Calculated properties

hybrid DFT (HSE06) run on Co1 Pt2 (I4/mmm) (remark: doubtful: it includes the strain energy of another functional's geometry) finished: E_form = -0.40 eV atom⁻¹
DFT (PBEsol) run on Fe2 Nb1 Ni4 Ta1 (Pmma), 2/2 SL finished: net magnetization = 0.20 μB/atom
DFT (PBEsol) run on BeCd2SSe2 (Imm2) finished: conduction-band effective mass = 0.13 m₀
SCAN run on Ca2SiGeO6 (R-3m), 2 + 2 superlattice finished: conduction-band effective mass = 0.31 m₀